At the SCAN level, ordered Ga0.625Al0.375Te0.125Se0.875 (space group P3m1) (-2.25% biaxial strain in (0001), no Poisson relaxation) shows a direction-averaged hole mass m_h (harmonic mean) of 0.255 m₀.

At the HSE06 level, AuCa2ClO2 (space group R-3m) (+1% biaxial strain parallel to (0001)) (remark: doubtful: the k-points may have missed a band edge, or a crossing of bands) shows a direction-averaged hole mass m_h (harmonic mean) of 0.847 m₀.

At the TASK level, CuGaO6Si2 (space group R3) (under 10 GPa pressure) (remark: doubtful) shows a direction-averaged hole mass m_h (harmonic mean) of 4.740 m₀.

At the r2SCAN level, anatase (O2Ti) (applied [001]–[110] shear of +1.5%) (remark: doubtful) shows a direction-averaged hole mass m_h (harmonic mean) of 1.473 m₀. Measurements on unstrained O2Ti (anatase, I41/amd) find a hole mass of 0.8 m_e.

According to SCAN, Cu2LaO4Sc (space group P-3m1) (remark: doubtful) has a direction-averaged hole mass m_h (harmonic mean) of 1.360 m₀.

At the HSE06 level, Cl6CrInSn (space group P3) (remark: doubtful) shows a direction-averaged hole mass m_h (harmonic mean) of 2.389 m₀.

According to r2SCAN, O2Te (space group Fdd2) (remark: doubtful: it relaxed to a cell whose proportions differ from the given one's by over 8%) has a direction-averaged hole mass m_h (harmonic mean) of 1.680 m₀.

At the SOGGA level, BrF2I3Rb2 (space group Amm2) (ordered, space group Amm2, 0% unlike pairs) shows a direction-averaged hole mass m_h (harmonic mean) of 1.068 m₀.

According to HSE06+D3, C34H44 (space group P-1) (remark: doubtful) has a direction-averaged hole mass m_h (harmonic mean) of 7.178 m₀.

At the SCAN level, GeHfMg2O6 (space group R3) (under uniaxial strain of +2.4% in the [0001] direction) shows a direction-averaged hole mass m_h (harmonic mean) of 1.543 m₀.

According to vdW-DF-cx, Cd4SnO5 (space group I4) has a direction-averaged hole mass m_h (harmonic mean) of 1.281 m₀.

At the rSCAN level, TlNbF8 (space group Amm2) (remark: doubtful) shows a direction-averaged hole mass m_h (harmonic mean) of 0.918 m₀.

At the PBEsol level, Ca2Nb2O7 (space group C2/m) (+2% biaxial strain in (001), no Poisson relaxation) (remark: doubtful) shows a direction-averaged hole mass m_h (harmonic mean) of 2.147 m₀.

According to r2SCAN, ordered Rb0.5Li0.5HBrCl (space group C2) has a direction-averaged hole mass m_h (harmonic mean) of 1.795 m₀.

According to PBEsol, Cd4PbSe5 (space group Imm2) has a direction-averaged hole mass m_h (harmonic mean) of 2.308 m₀.

According to PBEsol, GaMg3N3 (space group P6_3/mmc) (remark: doubtful: the gap is so narrow that the bands may be inverted) has a direction-averaged hole mass m_h (harmonic mean) of 0.630 m₀.

At the r2SCAN+D3(BJ) level, Aurivillius-phase BaBi2Nb2O9 shows a direction-averaged hole mass m_h (harmonic mean) of 1.530 m₀ and a median optical transition energy of 6.445 eV.

At the r2SCAN+rVV10 level, C8H9NOS (space group P-1) (under 3 GPa pressure) shows a direction-averaged hole mass m_h (harmonic mean) of 2.049 m₀.

At the LDA level, AsBrC (space group R3m) (-0.5% biaxial strain parallel to (0001)) shows a direction-averaged hole mass m_h (harmonic mean) of 0.685 m₀, an E_strain of 0.238 meV/atom and an average in-plane normal stress (+ tensile, − compressive) of -0.134 GPa.

According to PBEsol, Ga2AlPAs2 (space group Imm2) has a direction-averaged hole mass m_h (harmonic mean) of 0.184 m₀.

At the PBEsol level, BaCu2Se2 (space group Pnma) (+1.2% biaxial strain parallel to (001)) shows a direction-averaged hole mass m_h (harmonic mean) of 0.277 m₀, an E_strain of 2.096 meV/atom and an average in-plane normal stress (+ tensile, − compressive) of 1.341 GPa.

At the PBEsol level, alpha-P2Zn3 (space group P4_2/nmc) (under uniaxial strain of +1.2% in the [001] direction) (remark: doubtful: the gap is so narrow that the bands may be inverted) shows a direction-averaged hole mass m_h (harmonic mean) of 0.202 m₀.

At the LDA level, ordered Mg0.4Cd0.4Hg0.2Te (space group Cm) (-2% biaxial strain parallel to (001)) shows a direction-averaged hole mass m_h (harmonic mean) of 0.205 m₀.

According to N12, LiBa2AgAs2 (space group P-6m2) has a direction-averaged hole mass m_h (harmonic mean) of 0.087 m₀, a G_Hill of 29.23 GPa, an aggregate Young's modulus Y (VRH) of 71.18 GPa, a C11 of 93.20 GPa and a C12 of 23.93 GPa.